DFT results

TaMo$_2$B$_2$ (P4/mbm, no. 127), +2.4% biaxial strain in (001), no Poisson relaxation by MVS → density of states within about 0.2 eV of the Fermi level 0.531 states/eV per atom
AgAu$_2$Pb (Cmc2$_1$, no. 36) by MACE-MPA-0 (machine-learned potential) → volume 21.8 Å³/atom
Ru4Co2PdNi (Amm2) by r2SCAN+rVV10 → density of states within about 0.2 eV of the Fermi level 0.980 states/eV per atom, spin polarisation near the Fermi level 8.90 %, largest spin moment on one atom 1.849 μB
Ru$_3$Pd$_3$Al$_5$Sn (Cmm2, no. 35) by r2SCAN meta-GGA → density 8.500 g/cm³, mean distance to the nearest neighbour 2.587 Å, lattice constant a 4.360 Å, lattice constant b 13.09 Å, lattice constant c 6.000 Å, mean distance from the Sn site to its 14 nearest neighbours 2.855 Å